Task: estimate the BEEF-vdW result for ScRh2Cu (P4/mmm).
Answer: lowest optical phonon at the zone centre (negative if imaginary) 122.8 cm⁻¹

Task: estimate the SevenNet-0 (machine-learned potential) result for Sr2MnO3 (Immm) (+0.5% uniaxial strain along [010]).
Answer: volume 15.7 Å³ per atom